DFT results

Calculations on polar orthorhombic (Pca21) ZrO2 with Ba on 3.12% of the cation sites and Ta on 6.25% of the cation sites (stress-free, one quasi-random Zr29Ta2BaO64 cell) with r2SCAN+rVV10 yield an average dynamical charge of Ta, Born (transverse) of 6.31 e, an average dynamical charge of Zr, Born (transverse) of 5.39 e, an average dynamical charge of Ba, Born (transverse) of 2.91 e and an average dynamical charge of O, Born (transverse) of -2.68 e. Calculations on tantalum- and nitrogen-doped tetragonal ZrO₂ (space group P42/nmc) with Ta on 6.25% of the cation sites and N on 3.12% of the anion sites (no applied stress, one SQS realization with cell contents Zr₃₀Ta₂O₆₂N₂) with r2SCAN+rVV10 yield an average dynamical charge of Ta, Born (transverse) of 5.94 e, an average dynamical charge of Zr, Born (transverse) of 5.46 e, an average dynamical charge of O, Born (transverse) of -2.73 e and an average dynamical charge of N, Born (transverse) of -3.20 e. With r2SCAN+rVV10, we obtain for P21/c-phase HfO₂ with 12.5% of the cation sites taken by Ta and 6.25% of the anion sites taken by N (no applied stress, one SQS realization with cell contents Hf₂₈Ta₄O₆₀N₄) an average dynamical charge of Ta, Born (transverse) of 6.03 e, an average dynamical charge of Hf, Born (transverse) of 5.19 e, an average dynamical charge of O, Born (transverse) of -2.61 e and an average dynamical charge of N, Born (transverse) of -3.16 e. With r2SCAN+rVV10, we obtain for monoclinic (P21/c) Hf0.5Zr0.5O2 with Ba on 6.25% of the cation sites and Ta on 12.5% of the cation sites (stress-free, one quasi-random Hf13Zr13Ta4Ba2O64 cell) (remark: the monoclinic phase is strongly distorted) an average dynamical charge of Ta, Born (transverse) of 6.22 e, an average dynamical charge of Hf, Born (transverse) of 5.22 e, an average dynamical charge of Zr, Born (transverse) of 5.32 e, an average dynamical charge of Ba, Born (transverse) of 2.87 e and an average dynamical charge of O, Born (transverse) of -2.62 e.